Computed values

According to r²SCAN+U, monoclinic Ca2TiMoO6 [P21/c, no. 14] has a me* (⊥ ab) of 0.75 m_0, an effective mass of electrons along the crystallographic b axis of 1.3 m_0 and an a-axis electron effective mass of 1.4 m_0. At the DFT-r2SCAN level, orthorhombic Mg2H3F [Cmcm, no. 63] shows an effective mass of electrons along the crystallographic c axis of 0.46 m_0, an effective mass of electrons along the crystallographic b axis of 0.55 m_0 and an a-axis electron effective mass of 0.63 m_0. According to DFT-r2SCAN, rhombohedral TlYO3 [R-3, no. 148] has an electron mass m* in the basal (ab) plane of 0.43 m_0 and an effective mass of electrons along the crystallographic c axis of 0.37 m_0. According to DFT-r2SCAN, monoclinic CuMo2O7 [P2/c, no. 13] has an effective mass of electrons along the crystallographic c axis of 2.5 m_0 and an effective mass of electrons along the crystallographic b axis of 3.1 m_0. According to r²SCAN+U, tetragonal LiCoRhF6 [P42nm, no. 102] has an electron mass m* in the basal (ab) plane of 3.2 m_0 and an effective mass of electrons along the crystallographic c axis of 21 m_0. According to DFT-r2SCAN, hexagonal YAl3C3 [P63/mmc, no. 194] has an electron mass m* in the basal (ab) plane of 0.27 m_0 and an effective mass of electrons along the crystallographic c axis of 0.60 m_0. At the DFT-r2SCAN level, Li2ZnCl4 [Pnma] shows an effective mass of electrons along the crystallographic b axis of 0.52 m_0, an effective mass of electrons along the crystallographic c axis of 0.60 m_0 and an a-axis electron effective mass of 0.65 m_0. According to r²SCAN+rVV10, monoclinic Na3LaSm2Se6 [C2/m, no. 12] has an effective mass of electrons along the crystallographic b axis of 0.49 m_0, an electron mass 5° off the a-axis of 0.50 m_0 and an electron effective mass at 5° from the normal to the ab plane of 0.62 m_0. At the DFT-r2SCAN level, orthorhombic LiSb3O4I2 [Amm2, no. 38] shows an effective mass of electrons along the crystallographic b axis of 0.44 m_0, an a-axis electron effective mass of 0.50 m_0 and an effective mass of electrons along the crystallographic c axis of 0.72 m_0. According to r²SCAN+rVV10, Cs4InAsCl12 [P4/mmm] has an electron mass m* in the basal (ab) plane of 1.4 m_0 and an effective mass of electrons along the crystallographic c axis of 2.0 m_0. According to r²SCAN+rVV10, trigonal FrRb3Na2Bi2 [P3m1, no. 156] has an electron mass m* in the basal (ab) plane of 0.096 m_0 and an effective mass of electrons along the crystallographic c axis of 0.14 m_0. At the DFT-r2SCAN level, orthorhombic CaHfO3 (calcium hafnate) [Imma, no. 74] shows an a-axis electron effective mass of 0.48 m_0, an effective mass of electrons along the crystallographic c axis of 0.58 m_0 and an effective mass of electrons along the crystallographic b axis of 1.6 m_0.